Computed values

With PBE0-D3(BJ)//ωB97X-D3(BJ), we obtain for the gas-phase dissociative ionization e⁻ + GaH3(OMe2) → GaH2(OMe2) + H⁺ + 2 e⁻ (remark: not checked against measurements) an Eth (thermochemical, 0 K) of 17.02 eV. With PBE0-D3(BJ)//ωB97X-D3(BJ), we obtain for Cl-atom loss on electron ionization of gaseous SiHFCl (products: SiHF⁺ + Cl + 2 e⁻) (remark: not checked against measurements) an Eth (thermochemical, 0 K) of 12.89 eV. Calculations on the gas-phase dissociative electron attachment e⁻ + MoO2HCl → MoO2H + Cl⁻ with PBE0-D3(BJ)//ωB97X-D3(BJ) (remark: not checked against measurements) yield an Eth (thermochemical, 0 K) of 0.94 eV. With r2SCAN-D4//ωB97X-D3(BJ), we obtain for the Cl⁺ + Te + 2e⁻ channel in the electron ionization of gas-phase TeCl (remark: not checked against measurements) an Eth (thermochemical, 0 K) of 15.75 eV. With r2SCAN-D4//ωB97X-D3(BJ), we obtain for the H2O⁺ + Mo(CO)4 + 2e⁻ fragmentation channel of gas-phase Mo(CO)4(OH2) under electron impact (remark: not checked against measurements) an Eth (thermochemical, 0 K) of 13.30 eV. Calculations on the gas-phase dissociative electron attachment e⁻ + Hf(SiMe3)(OMe)3 → Hf(OMe)3⁻ + SiMe3 with PBE0-D3(BJ)//ωB97X-D3(BJ) (remark: not checked against measurements) yield an Eth (thermochemical, 0 K) of 2.43 eV. Calculations on the gas-phase dissociative electron attachment e⁻ + CoF(CO)2 → Co(CO)2⁻ + F with r2SCAN-D4//ωB97X-D3(BJ) (remark: not checked against measurements; a ground state's spin is unsure) yield an Eth (thermochemical, 0 K) of 3.67 eV. Calculations on the gas-phase ion-pair formation e⁻ + PH2(vinyl) → PH2⁻ + C2H3⁺ + e⁻ with PBE0-D3(BJ)//ωB97X-D3(BJ) (remark: not checked against measurements) yield an Eth (thermochemical, 0 K) of 10.92 eV. With r2SCAN-D4//ωB97X-D3(BJ), we obtain for the gas-phase dissociative electron attachment e⁻ + RuCpH(CO)2 → RuCp(CO)2 + H⁻ (remark: not checked against measurements) an Eth (thermochemical, 0 K) of 2.44 eV. Calculations on the electron-induced ionization and fragmentation of an isolated InOF molecule into a weakly bound InO⁺ complex and atomic fluorine (2 outgoing electrons) with r2SCAN-D4//ωB97X-D3(BJ) (remark: not checked against measurements) yield an Eth (thermochemical, 0 K) of 13.24 eV. With B2GP-PLYP-D3(BJ)//ωB97X-D3(BJ), we obtain for the gas-phase dissociative ionization e⁻ + Si(NMe2)2(OiPr) → Si(NMe2)2⁺ + OiPr + 2 e⁻ (remark: not checked against measurements) an Eth (thermochemical, 0 K) of 10.42 eV. With B2GP-PLYP-D3(BJ)//ωB97X-D3(BJ), we obtain for the gas-phase dissociative ionization e⁻ + ZrCl3(OMe) → ZrCl2(OMe)⁺ + Cl + 2 e⁻ (remark: not checked against measurements) an Eth (thermochemical, 0 K) of 12.14 eV. With r2SCAN-D4//ωB97X-D3(BJ), we obtain for H-atom loss on electron ionization of gaseous SiH2(CF3) (products: SiH(CF3)⁺ + H + 2 e⁻) (remark: not checked against measurements) an Eth (thermochemical, 0 K) of 12.35 eV. Calculations on dissociative electron attachment to gas-phase InH2(NiPr2) producing InH2⁻ and NiPr2 with PBE0-D3(BJ)//ωB97X-D3(BJ) (remark: not checked against measurements) yield an Eth (thermochemical, 0 K) of 1.21 eV. Calculations on the gas-phase ion-pair formation e⁻ + AlH(iBu) → AlH⁻ + iBu⁺ (rearranged) + e⁻ with B2GP-PLYP-D3(BJ)//ωB97X-D3(BJ) (remark: not checked against measurements) yield an Eth (thermochemical, 0 K) of 8.15 eV. Calculations on the dissociative attachment process e + ZrF(OH)2 → F⁻ + Zr(OH)2 in the gas phase with ωB97M-V//ωB97X-D3(BJ) (remark: not checked against measurements; a ground state's spin is unsure) yield an Eth (thermochemical, 0 K) of 3.67 eV. Calculations on the gas-phase ion-pair formation e⁻ + B(OMe) → B⁺ + OCH3⁻ + e⁻ with B2GP-PLYP-D3(BJ)//ωB97X-D3(BJ) (remark: not checked against measurements) yield an Eth (thermochemical, 0 K) of 13.18 eV. Calculations on the gas-phase dissociative ionization e⁻ + SnMe3(OiPr) → SnMe2(OiPr) + CH3⁺ + 2 e⁻ with B2GP-PLYP-D3(BJ)//ωB97X-D3(BJ) (remark: not checked against measurements) yield an Eth (thermochemical, 0 K) of 12.63 eV. With PBE0-D3(BJ)//ωB97X-D3(BJ), we obtain for the dissociative attachment process e + TeBr2 → Br⁻ + TeBr in the gas phase (remark: not checked against measurements) an Eth (thermochemical, 0 K) of -1.17 eV. With B2GP-PLYP-D3(BJ)//ωB97X-D3(BJ), we obtain for the gas-phase ion-pair formation e⁻ + Mo(EtCp)2 → Mo(EtCp)⁺ (rearranged) + EtCp⁻ + e⁻ (remark: not checked against measurements) an Eth (thermochemical, 0 K) of 9.45 eV. Calculations on the gas-phase EI fragmentation pathway SbHF2 + e⁻ → SbF2 + H⁺ + 2e⁻ with r2SCAN-D4//ωB97X-D3(BJ) (remark: not checked against measurements) yield an Eth (thermochemical, 0 K) of 16.23 eV. With B2GP-PLYP-D3(BJ)//ωB97X-D3(BJ), we obtain for the gas-phase ion-pair formation e⁻ + Mn(MeCp)(CO)2 → Mn(CO)2⁺ + MeCp⁻ + e⁻ (remark: not checked against measurements; a ground state's spin is unsure; spin-contaminated) an Eth (thermochemical, 0 K) of 8.65 eV. Calculations on the gas-phase dissociative ionization e⁻ + SiOI2 → SiOI⁺ + I + 2 e⁻ with B2GP-PLYP-D3(BJ)//ωB97X-D3(BJ) (remark: not checked against measurements) yield an Eth (thermochemical, 0 K) of 11.34 eV. With r2SCAN-D4//ωB97X-D3(BJ), we obtain for the gas-phase dissociative electron attachment e⁻ + MoMeF2 → MoF2⁻ + CH3 (remark: not checked against measurements; a ground state's spin is unsure) an Eth (thermochemical, 0 K) of 1.18 eV.